{"formula": "Na2TeO4", "sg": "Cmcm", "xc": "DFT-PBEsol", "remark": "doubtful", "lowest zone-centre optic mode frequency (negative when imaginary) [1/cm]": -39.77}
{"formula": "Sc3CoPt2", "sg": "P4/mmm", "case": "at 4 GPa", "xc": "DFT-PBEsol", "density of states N(E) averaged over approximately E_F ± 0.2 eV [states/eV per atom]": 0.607, "spin polarization near the Fermi level [%]": -5.60}